Simulation summary

At the GGA-PBEsol level, a neutral nickel vacancy (VNi) in orthorhombic Ta-Nb-Ni compound TaNbNi (space group Fmmm, #69) (36-atom host supercell) shows a density of states within about 0.4 eV of the Fermi energy of 1.005 states/eV per atom.